{"formula": "ordered HgS₀.₂₅Se₀.₇₅", "sg": "Pmn2₁, #31", "xc": "r2SCAN", "lattice parameter a [Å]": 8.638, "cell length b [Å]": 7.497, "c [Å]": 7.085}
{"formula": "AlZrTaO₆", "sg": "P4₂nm, #102", "case": "(100) face, d_slab = 7.0 Å", "xc": "PBEsol", "theoretical smallest direct gap [eV]": 3.106}
{"formula": "Ti₄Nb₄Mo₄Co₃Cu", "sg": "P-43m, #215", "xc": "AM05", "mean density of states in a window of roughly ±0.4 eV centred on EF [states/eV per atom]": 0.817}
{"formula": "Ca₂AuGe₂", "sg": "C2/m, #12", "case": "(010) face, d_slab = 8.9 Å", "xc": "HSE06", "mean density of states in a window of roughly ±0.2 eV centred on EF [states/eV per atom]": 0.266}